[revPBE+D3] NiWO4 (P2/c) (remark: D3 may have made this false): electronic part of the relative permittivity (ε_el) = 8.23